Computed values

Calculations on B3 beryllium monosulfide with PBE yield a static εr of 7.3. Calculations on ScZnAlO₄ in R3m, no. 160 with PBEsol yield a static εr of 22.8. With PBE, we obtain for zircon-type cerium(IV) orthosilicate a static εr of 23.9. With r²SCAN+D3(BJ), we obtain for ScBr₂Cl in Pm, no. 6 a static εr of 6.7. With PBEsol, we obtain for Al₃InAsSb₃ in R3m, no. 160 (remark: doubtful) a static εr of 14.6. With PBE, we obtain for InGaAlP₃ in Cm, no. 8 a static εr of 12.6. Calculations on AlBN₂ in R3m, no. 160 with PBEsol yield a static εr of 10.1. Calculations on ZnSnBr6 in R3 with PBE+D3(BJ) yield a static εr of 8.8. Calculations on Au₃NbSe₂S₂ in Cmm2, no. 35 with PBE (remark: doubtful) yield a static εr of 8.5. With PBE, we obtain for Hg₂As₃I in C2/c, no. 15 (remark: doubtful) a static εr of 26.8. In experiments on PbTiO3 (P4mm), the static permittivity is 200 (perovskite, approximate value). With PBE, we obtain for tetragonal lead(II) titanate a static εr of 33.2. Calculations on ScInO₃ in R3c, no. 161 with PBE yield a static εr of 17.7. With PBE, we obtain for Y₂Sc₃In₃N₈ in Cmm2, no. 35 (remark: doubtful) a static εr of 70.5. With PBE+D3(BJ), we obtain for HfCl4 in P2/c a static εr of 5.6. With PBEsol, we obtain for CaMgC2N4 in C2/m a static εr of 8.5. Calculations on copper vanadium selenide in P-43m, no. 215 with PBE (remark: doubtful) yield a static εr of 8.6. Calculations on ScInGa₂O₆ in R3, no. 146 with PBE yield a static εr of 17.7. Calculations on Cu₃AgO₂ in R-3m, no. 166 with PBEsol (remark: doubtful) yield a static εr of 11.2. Calculations on Cu₂InAlO₄ in C2/m, no. 12 with PBEsol (remark: doubtful) yield a static εr of 9.3. As measured, ZrSiO4 (phase not stated) has a static permittivity of 12.6 (at 1 MHz). With PBEsol, we obtain for ZrSiO4 in Pmc21 a static εr of 7.6. With PBEsol, we obtain for Cs₃Rb₃Cl₃I₂Br in Cmm2, no. 35 a static εr of 9.3. With r²SCAN, we obtain for BaSrZrTiO₆ in F-43m, no. 216 (remark: doubtful: two programs disagree under PBEsol) a static εr of 146.9. With LDA, we obtain for InAlO₃ in R3c, no. 161 a static εr of 12.8. Calculations on GaAlPAs in Cm, no. 8 with PBEsol (remark: doubtful) yield a static εr of 12.5.